First-principles data

Ca-Zr co-doped wurtzite Al0.75Sc0.25N with 4.17% Ca and 4.17% Zr on the cation sites, cell and ions relaxed to zero stress, one Al32Sc12Zr2Ca2N48 SQS cell, single ferroelectric domain / DFT (LDA) (remark: not checked against measurements) / e33: 2.59 C/m² / e31: -0.79 C/m² / e15: -0.33 C/m² / e31,f: -2.49 C/m²
polar orthorhombic (Pca21) Hf0.5Zr0.5O2 with Ca on 6.25% of the cation sites and Nb on 12.5% of the cation sites, stress-free, one quasi-random Hf13Zr13Nb4Ca2O64 cell, single domain, axis 1 the long one and 3 along the polarization as counted from fluorite / DFT (LDA) (remark: not checked against measurements) / e33: -1.78 C/m² / e31: -1.38 C/m² / e32: -1.62 C/m² / e15: -0.11 C/m² / e24: 0.88 C/m²
Sc-substituted wurtzite GaN (50% of all cation sites) with neighboring c-plane cation layers filled one by one, Ga24Sc24N48 supercell, cell relaxed to zero stress, no domain walls / DFT (LDA) (remark: not checked against measurements) / e33: 1.30 C/m² / e31: -0.42 C/m² / e15: -0.33 C/m² / e31,f: -1.10 C/m²
Zn-Si co-doped wurtzite AlN with 4.17% Zn and 4.17% Si on the cation sites, cell and ions relaxed to zero stress, one Al44Zn2Si2N48 SQS cell, single ferroelectric domain / DFT-PBEsol (remark: not checked against measurements) / e33: 1.53 C/m² / e31: -0.62 C/m² / e15: -0.34 C/m² / e31,f: -1.08 C/m²